DFT results

[MVS] IrCo₂PtSi₄ in Pmmm, with the lattice vectors of IrCo₂NiSi₄: electronic density of states near the Fermi level (within about 0.2 eV) = 0.341 states/eV per atom, spin polarization near E_F = 4.15 %, highest spin magnetic moment among all atomic sites = 0.756 μ_B